Calculated properties

Task: estimate the harmonic transition-state theory on optB88-vdW//rev-vdW-DF2 result for the reaction PH* → H* + P* on Al/Cu-terminated η2-CuAl(001) (axes b < c < a) (remark: the same calculation in rev-vdW-DF2 missed its lab check on barriers).
Answer: log10 of the forward rate constant in s⁻¹ (200 °C) 8.2, log10 of the forward rate constant in s⁻¹ (300 °C) 9.0, log10 of the forward rate constant in s⁻¹ (400 °C) 9.6 and log10 of the backward rate constant in s⁻¹ (300 °C, per site at unit coverages) 4.2

Task: estimate the ωB97M-V/SMD//B3LYP-D4 result for the aqueous cleavage of the Si-N bond of Si(OH)3-NH2 (a cluster model of silicon nitride) by HF (6 further explicit waters, etchant at 1 mol/L, associative path) (remark: this method missed its lab check; ωB97M-V's Si-N barriers are far below those from measured etch rates).
Answer: Gibbs energy barrier at 25 °C (largest rise from the reactants or any minimum reached first) 29.6 kJ/mol, log10 of the Eyring rate per bond in s⁻¹ (25 °C, 1 mol/L of etchant) 7.6 and log10 of the second-order Eyring rate constant per bond in L mol⁻¹ s⁻¹ (25 °C, dilute limit) 9.7

Task: estimate the optB88-vdW result for hexagonal boron nitride (#194) (layered hexagonal structure, uniaxial tension along [21̄1̄0], other stresses relaxed) (remark: past the first instability in r2SCAN+rVV10).
Answer: true tensile stress (at 40% tensile strain) 106.5 GPa and true tensile stress (at 42.5% tensile strain) 105.2 GPa

Task: estimate the RPBE//rev-vdW-DF2 result for RhCl(CO)₂ adsorbed on Rh(211) with an O precoverage of 7.5 nm⁻² (supercell area of 1.07 nm²) (remark: the same calculation in rev-vdW-DF2 missed its lab check on clean surfaces; the layer rearranges into a higher form than its reference, and a lower one may exist; an adsorbed state may be short-lived; it may split as it lands).
Answer: change in adsorption energy from the clean surface (positive if weaker) 1.66 eV

Task: estimate the r2SCAN result for cubic zirconium(III) nitride (#225) (pulled along [111] under a steady isostatic pressure of 8 GPa, otherwise free to deform, stress and strain zeroed after pressurization) (remark: past the first instability in r2SCAN).
Answer: true tensile stress (at 22.5% tensile strain) 73.2 GPa, true tensile stress (at 25% tensile strain) 79.7 GPa, true tensile stress (at 27.5% tensile strain) 85.4 GPa, true tensile stress (at 30% tensile strain) 90.6 GPa, true tensile stress (at 32.5% tensile strain) 95.2 GPa and true tensile stress (at 35% tensile strain) 99.2 GPa

Q: What does HSE06 on r2SCAN geometries give for an O atom (bonded to 3 In; 3.80 Å from the defect) at two interstitial H from a split H2 (charge 0; as one H on metal and a hydroxyl; the metals nearest to either H are In at 1.7 Å, Ga at 2.5 Å, In at 2.7 Å, In at 2.8 Å and In at 3.0 Å) in amorphous indium gallium oxide with an atomic In:Ga ratio of 2:1 (remark: such values missed their lab check; a learned potential made the glass)?
A: The quadrupole coupling C_Q of ¹⁷O is 2.84 MHz.

Task: estimate the LC-ωPBE-D3(BJ)/SMD//B3LYP-D4 result for the aqueous reaction H₂O₂ + Si(OH)₃(Si(GeH₃)₂(SiH₃)) → H₂O + Si(OH)₃(OSi(GeH₃)₂(SiH₃)) (solutes in molecular (undissociated) form, 1 M in pure water, implicit solvation only) (remark: checked against only a few measurements).
Answer: Gibbs energy of reaction at 25 °C -501.4 kJ/mol

Task: estimate the r2SCAN+rVV10 result for HfO₂, tetragonal, S.G. P42/nmc, cation sites 6.25% Sr and 12.5% Ta (zero stress, one Hf₂₆Ta₄Sr₂O₆₄ special quasirandom structure (SQS)) (remark: not checked against measurements; the tetragonal cell is distorted, and is tetragonal only on average).
Answer: shortest edge of the pseudocubic cell 5.087 Å, middle edge of the pseudocubic cell 5.112 Å and longest edge of the pseudocubic cell 5.134 Å

Q: What does RPBE on r2SCAN geometries give for one impact of a neutral 50 eV Ar atom on low-quartz SiO₂(0001) with 9.7 geminal silanols per square nanometre, in which 6.3 OH per square nanometre have been exchanged for Cl (straight down the normal, aimed 1.52 Å off the Cl atom sitting 0.7 Å above the top and 1.33 Å off the O atom sitting 2.2 Å below the top, slab at 0 K, at the point of strongest force on the projectile) (remark: not checked against measurements; one trajectory, not a mean)?
A: The potential energy (relative to the slab at rest and the projectile far away) is 13.71 eV.

Task: estimate the r2SCAN on HSE06 geometries result for ruthenium replacing indium (Ru_In) in bixbyite indium sesquioxide (charge +1, spin 1, on the In site with 6 O at a mean 2.18 Å, about Ci symmetry, nucleus: In with 6 O at 2.12 to 2.22 Å, 3.83 Å from the atom with the most spin, mean of 2 alike).
Answer: quadrupole coupling eQVzz/h of ¹¹⁵In -115 MHz and net spin on the atom (in its Voronoi cell) 0.001 electrons

Q: What does optB88-vdW on rev-vdW-DF2 geometries give for an ordered monolayer of the sulfonic acid C4H10O3S (R-SO3H → RSO3* + H*, R = butyl, H* on a surface anion) on bare tetragonal SrTiO3(001), SrO-ended (3.3 molecules per nm², 1 per cell) (remark: this kind of calculation missed its lab check; such changes were mostly too negative)?
A: The change in work function on coating (the step in the vacuum level, with no band bending) is 1.13 eV.

Task: estimate the r2SCAN result for an O atom (bonded to 3 In; 3.73 Å from the defect) at interstitial H (charge -1; as H on metal; nearest metals Zn at 1.7 Å, In at 2.0 Å, Zn at 2.5 Å, Zn at 3.2 Å and In at 3.3 Å) in amorphous In-Zn oxide (In:Zn = 5:1) (remark: such values missed their lab check; a learned potential made the glass; usually not the lowest form at this charge).
Answer: quadrupole coupling C_Q of ¹⁷O 3.98 MHz and field-gradient asymmetry η 0.53

Q: What does PBEsol on HSE06 geometries give for the silicon–zirconium complex (Si_Al–Zr_Al) in wurtzite aluminium nitride (charge +1, spin 1/2, about C1 symmetry, nucleus: Al with 4 N at 1.88 to 1.90 Å, 3.28 Å from the atom with the most spin)?
A: The quadrupole coupling eQVzz/h of ²⁷Al is -1.58 MHz and the net spin on the atom (in its Voronoi cell) is 0.011 electrons.

Q: What does r2SCAN give for ZnO (P63mc) (wurtzite structure, under a constant hydrostatic pressure of 8 GPa, in tension along [0001], other stresses relaxed, stress and strain counted from the hydrostatic state) (remark: not checked against measurements)?
A: The ideal tensile strength (first peak of the true stress) is 42.1 GPa and the engineering tensile strain at the peak stress is 22.5 %.

Task: estimate the r2SCAN result for a Ga atom (bonded to 4 O; 3.55 Å from the defect) at an O vacancy (charge +2; the missing O was bonded to 1 In and 2 Ga; nearest metals Ga at 2.2 Å, Ga at 2.3 Å, In at 2.5 Å, Ga at 2.8 Å and Ga at 3.6 Å) in amorphous indium gallium oxide with an atomic In:Ga ratio of 1:1 (remark: not checked against measurements; a learned potential made the glass; without the cell's charged background, about 0.2 eV higher per unit of positive charge; with the core hole its sign may differ).
Answer: initial-state Ga 1s binding-energy shift (relative to its element's mean in the defect-free film) 0.10 eV and initial-state Ga 1s binding-energy shift (relative to the same atom without the defect) 0.08 eV

Task: estimate the CCSD(T)//ωB97X-D3(BJ) result for Cl + SiH(CH₃)₃ → HCl + SiH(CH₂)(CH₃)₂ (abstraction, gas phase).
Answer: reaction enthalpy at 298 K -5.3 kJ/mol

Q: What does HSE06 give for interstitial oxygen near the interfaces of SiO₂ on the polar basal faces of 4H-SiC (2.0 Å into the amorphous SiO2 from interface 2, the C face, (000-1), of 4H-SiC against SiO2, bonded to 1 O + 1 Si at charge 0, bonded to 2 Si at charge -2, Fermi level at the VBM of 4H-SiC, against O2 molecules) (remark: one site in one model; its rebonding leaves an atom further out short of a bond; its depth differs with its charge; not checked against measurements)?
A: The formation energy (charge -1) is 2.59 eV.

Task: estimate the r2SCAN with HSE06 band edges + a hydrogenic model with r2SCAN's band mass result for tellurium replacing phosphorus (Te_P) in cubic ordered Ga₀.₂₅Al₀.₇₅P (#215) (ordered alloy, at the chemical-potential limit that minimizes the defect formation energy, μ_Te = -0.24 eV and μ_P = -0.4 eV referenced to the elements) (remark: not checked against measurements).
Answer: formation energy with Fermi level at valence band top (charge 0) 1.54 eV

Q: What does HSE06 give for As on Ga's site with added H near the interface of Al2O3 on cation-terminated In0.5Ga0.5As(001) (In₀.₅Ga₀.₅As side of interface 2 with Al₂O₃ (lower In₀.₅Ga₀.₅As(001) face, cation-terminated), distance 9.3 Å) (remark: one site in one model; the passivant doesn't stay bonded at the defect; not checked against measurements)?
A: The binding energy (positive if bound) relative to interstitial H 7.3 Å into the In0.5Ga0.5As (Fermi level at the VBM of In0.5Ga0.5As) is 0.35 eV, the binding energy (positive if bound) relative to interstitial H 7.3 Å into the In0.5Ga0.5As (Fermi level at mid-gap of In0.5Ga0.5As) is 0.75 eV and the binding energy (positive if bound) relative to interstitial H 7.3 Å into the In0.5Ga0.5As (Fermi level at the CBM of In0.5Ga0.5As) is 0.94 eV.

Task: estimate the PBEsol ΔSCF on r2SCAN+rVV10 geometries result for a surface Zr atom (bonded to 6 O, and to C of the adsorbate; 1.2 Å below the adsorbate-free surface's top heavy atom) beside intact adsorbed 1,3-dimethylimidazol-2-ylidene on hydroxylated monoclinic ZrO₂(1̄11) surface (4.5 bridging OH/nm²) (θ = 0.75 nm⁻²) (remark: its lab check passed, but had no case like this; its calibration, in a metal, may not carry over; a bond of the surface opens; less sure for a transition metal in a compound).
Answer: core-level Zr 3d5/2 binding energy (from the vacuum level of the adsorbate-free surface, calibrated to one measured line) 185.89 eV

Q: What does DD-r2SCAN give for chromium replacing gallium (Cr_Ga) in cubic gallium monophosphide (lowest-energy configuration for each charge state) (remark: not checked against measurements)?
A: The relaxation volume (charge +1, Fermi level at the valence band top) is 0.2 Å³, the relaxation volume (charge +1, Fermi level at the conduction band bottom) is -2.6 Å³, the slope of the formation energy with tensile biaxial strain in the (001) plane (charge +1, Fermi level at the valence band top) is -2 meV/% and the slope of the formation energy with tensile strain under uniaxial stress along [110] (charge +1, Fermi level at the valence band top) is -1 meV/%.

Task: estimate the HSE06 ΔSCF result for a Si atom (bonded to 1 H at 1.58 Å and 3 Si at 2.35 to 2.39 Å; bonded to the added H; 1.9 Å into the Si from the Si/SiO2 interface at the channel's upper face) at interstitial H (charge +1; 0.9 Å into the Si from the Si/SiO2 interface at the channel's upper face) in a stack of Si(001)/SiO₂/ZrO₂ stack (remark: atoms' shifts narrowly missed their lab check; one small model of the interface; the frozen core made Si's shifts 12% too large in test molecules).
Answer: core-level Si 2p binding-energy shift (relative to the same atom without the defect) 1.22 eV

Task: estimate the HSE06 + transition-state theory with a kT/h prefactor result for V_N near the interface of coherently strained Al₀.₅Ga₀.₅N on GaN(0001) (1.0 Å into the Al0.5Ga0.5N from interface 1, the Ga face, (0001), of GaN against Al0.5Ga0.5N, total charge +2, reaction: H in the N vacancy → the vacancy + H on a nearby anion) (remark: one path at one site in one model; not checked against measurements).
Answer: log10 of the zero-point-corrected forward rate per second (at 125 °C) -16.9 and log10 of the zero-point-corrected forward rate per second (at 400 °C) -4.5

Q: What does RPBE//r2SCAN+rVV10 give for the ligand transfer O* + CCl4 → O-CCl3* + Cl*, which hands Cl to a top W atom (originally bonded to 5 O) on m-WO₃(001), clean surface (1.08 nm² supercell) (remark: not checked against measurements)?
A: The adsorption energy before reaction (negative if bound) is 0.52 eV, the reaction energy (from the separated reactants to the product) is 0.89 eV and the reaction energy (from the separated reactants to the product, at the best site found) is 0.81 eV.

Q: What does rev-vdW-DF2 give for conversion of surface-bound cyclo[CH(O)CH₂CH₂CHCHCH₂CH₂CH] to cyclo[C(O)CH₂CH₂CHCHCH₂CH₂CH] by O adatoms, with OH* as co-product, on Pt(111)?
A: The C-H distance in the transition state (breaking bond) is 1.34 Å, the H-O distance in the transition state (forming bond) is 1.39 Å, the magnitude of the transition state's imaginary frequency (rigid slab) is 1541 cm-1, the net Bader charge on the adsorbate in the transition state is -0.68 e and the zero-point correction to the forward barrier is -0.09 eV.

Task: estimate the r2SCAN on HSE06 geometries result for the zinc–vacancy complex (Zn_Ga–V_As) in zinc-blende gallium monoarsenide (charge -1, spin 1/2, about Cs symmetry, nucleus: Ga with 4 As at 2.45 to 2.46 Å, 4.15 Å from the atom with the most spin) (remark: this charge is never the stable one; the isotropic part lacks core polarization; in a test radical the isotropic part was over 25% off the all-electron value).
Answer: isotropic ⁶⁹Ga hyperfine coupling a 123 MHz and axial ⁶⁹Ga hyperfine coupling b (A∥ = a + 2b) 5.86 MHz

Task: estimate the RPBE ΔSCF on r2SCAN+rVV10 geometries result for a surface Ir atom (bonded to 9 Ir, and to C of the adsorbate; 0.1 Å above the adsorbate-free surface's top heavy atom; one of 2 alike) beside intact adsorbed CoCp2 on bare Ir(111) (coverage 0.98 per nm²) (remark: its lab check passed, but had no case like this; partly dissociated, with a bond stretched by over 18%; may be in another magnetic state).
Answer: core-level Ir 4f7/2 binding energy (from the Fermi level, calibrated to one measured line) 60.45 eV and core-level Ir 4f7/2 binding-energy shift (relative to the substrate's own line) -0.36 eV

Task: estimate the HSE06 on r2SCAN geometries result for an extra Mn atom in OSG (SiCOH) in which one quarter of the bridges are CH₂ (charge state q = +1, electron chemical potential at midgap, average over the cells' most stable sites) (remark: not checked against measurements; the glass is a bond-switching model).
Answer: solution energy (against a free Mn atom) -0.48 eV

Task: estimate the r2SCAN result for Si on Sb's site next to Te on Sb's site in zinc-blende GaSb (F-43m) (charge 0, Cs symmetry, local vibrational mode: the highest of 3).
Answer: share of the mode's kinetic energy (on the defect's Si) 0.80, share of the mode's kinetic energy (on a Ga 2.42 Å from the defect's Si) 0.10, share of the mode's kinetic energy (on a Ga 2.43 Å from the defect's Si, the higher in share of 2 such) 0.04, share of the mode's kinetic energy (on a Ga 2.43 Å from the defect's Si, the lower in share of 2 such) 0.04 and angle of the motion from a ⟨100⟩ direction (for the defect's Si) 15 degrees

Task: estimate the HSE06 result for manganese replacing silicon (Mn_Si) in sinoite (disilicon dinitride oxide) (total magnetic moment 4 μB for q = -1 and 5 μB for q = -2).
Answer: transition level above valence band (-1/-2) 3.79 eV and transition level below conduction band (-1/-2) 2.81 eV

Task: estimate the HSE06 on r2SCAN+rVV10 geometries result for tetragonal P42/nmc Hf₀.₇₅Zr₀.₂₅O₂ with Ge substituting 3.12% of the cations (zero stress, one Hf₂₃Zr₈GeO₆₄ special quasirandom structure (SQS)) (remark: the same calculation in r2SCAN+rVV10 missed its lab check).
Answer: energy relative to the polar Pca21 phase 32.4 meV per formula unit

Q: What does PW6B95-D3(BJ)//ωB97X-D3(BJ) give for the product complex of the gas-phase protolysis TiHBr3 + H2 → TiH2Br2 + HBr (singlet) (remark: not checked against measurements)?
A: The enthalpy at 298 K relative to the separated reactants is 164.9 kJ/mol.